[DFT-PBEsol] ZrRuN2 in R-3m, +1.2% shear strain between [0001] and [1-100]: calculated min. direct gap = 0.699 eV
[HSE06@PBE] orthorhombic zinc silicon nitride, under 15 GPa: calculated min. direct gap = 5.713 eV
[DFT-PBEsol] W2MoSe6, sheet: calculated min. direct gap = 1.616 eV
[DFT-r2SCAN] Sn2GeSiO8 in Pmmm, orthorhombic: calculated min. direct gap = 2.074 eV
[HSE06@PBE] BiSb3SeTe5 in Cm, monoclinic, -2.4% biaxial strain parallel to (100): calculated min. direct gap = 0.167 eV
[PBEsol0] Li3SbTe4 in P-43m, cubic: calculated min. direct gap = 2.172 eV
[DFT-PBEsol] Na2TaNbO6 in P4mm, tetragonal: calculated min. direct gap = 2.513 eV
[HSE06@PBE] K2LaLuS4 in C2/m, monoclinic: calculated min. direct gap = 3.518 eV